Calculated properties

tetragonal CuAl2 (copper dialuminide) (I4/mcm), Sn dopant on an Al site (SnAl); r2SCAN + defect scattering theory (remark: not checked against measurements); direction-averaged residual resistivity per atomic percent in the dilute limit: 0.923 μΩ cm per at.%; a-axis residual resistivity per atomic percent in the dilute limit: 0.941 μΩ cm per at.%; c-axis residual resistivity per atomic percent in the dilute limit: 0.885 μΩ cm per at.%
orthorhombic TiSi2 (titanium disilicide) (Fddd), Pt dopant on a Si site (PtSi), with a the shortest axis and c the longest; r2SCAN + defect scattering theory (remark: not checked against measurements); direction-averaged residual resistivity per atomic percent in the dilute limit: 32.9 μΩ cm per at.%; a-axis residual resistivity per atomic percent in the dilute limit: 29.5 μΩ cm per at.%; dρ_0,b/dc (c → 0): 31.5 μΩ cm per at.%; c-axis residual resistivity per atomic percent in the dilute limit: 37.7 μΩ cm per at.%
cubic Al3Sc (scandium trialuminide) (Pm-3m), O in an interstitial position (O_i); LAK + defect scattering theory (remark: not checked against measurements); dρ_0/dc (c → 0): 15.6 μΩ cm per at.%
orthorhombic NiSi (nickel monosilicide) (Pnma), H in an interstitial position (H_i); PBEsol + defect scattering theory (remark: not checked against measurements); direction-averaged residual resistivity per atomic percent in the dilute limit: 0.710 μΩ cm per at.%